Computed values

We ran r2SCAN shifted to the HSE06 gap on AcFeIO6 in P312 and found that its direct contribution to the absorption coefficient at 589 nm is 19 per μm. When Ge4SeS3 in Pm is calculated with r2SCAN+rVV10 shifted to the HSE06 gap, the direct contribution to the absorption coefficient at 589 nm is 27 per μm. When SrAgW2O8 in P-1 is calculated with r2SCAN shifted to the HSE06 gap, the direct contribution to the absorption coefficient at 589 nm is 39 per μm. We ran r2SCAN shifted to the HSE06 gap on KAg5F8 in P1 and found that its direct contribution to the absorption coefficient at 589 nm is 30 per μm. We ran r2SCAN+U shifted to the HSE06 gap on CaNi2O3(O2) in Pmmn and found that its direct contribution to the absorption coefficient at 589 nm is 15 per μm. When KCu(SO4)2 in C2/m is calculated with r2SCAN shifted to the HSE06 gap, the direct contribution to the absorption coefficient at 589 nm is 20 per μm. When Mg2Ti4O9 in P-3c1 is calculated with r2SCAN+U shifted to the HSE06 gap, the direct contribution to the absorption coefficient at 589 nm is 26 per μm. We ran r2SCAN+rVV10 shifted to the HSE06 gap on AgSe2Br6 in P-1 and found that its direct contribution to the absorption coefficient at 589 nm is 11 per μm. When SrRuO3 in C2/m is calculated with r2SCAN shifted to the HSE06 gap, the direct contribution to the absorption coefficient at 589 nm is 9.6 per μm. When Ca2PbSe3 in Immm is calculated with r2SCAN shifted to the HSE06 gap + spin-orbit coupling, the direct contribution to the absorption coefficient at 589 nm is 7.2 per μm. We ran r2SCAN+rVV10 shifted to the HSE06 gap on C18H11N3O2 in P1 and found that its direct contribution to the absorption coefficient at 589 nm is 7.8 per μm. We ran r2SCAN shifted to the HSE06 gap on Rb2Cu2PuS4 in C2/m and found that its direct contribution to the absorption coefficient at 589 nm is 16 per μm. When Sr2N2S in C2/c is calculated with r2SCAN shifted to the HSE06 gap, the direct contribution to the absorption coefficient at 589 nm is 9.8 per μm. When GeTeBr in C2/m is calculated with r2SCAN+rVV10 shifted to the HSE06 gap, the direct contribution to the absorption coefficient at 589 nm is 23 per μm. When Cs3RbRh2O6 in C2/m is calculated with r2SCAN+rVV10 shifted to the HSE06 gap, the direct contribution to the absorption coefficient at 589 nm is 9.8 per μm and the ideal solar cell efficiency for a 0.5 μm thick absorber with direct absorption only is 11.5 %. We ran r2SCAN shifted to the HSE06 gap on Mg3MoH6 in R-3 and found that its direct contribution to the absorption coefficient at 589 nm is 22 per μm.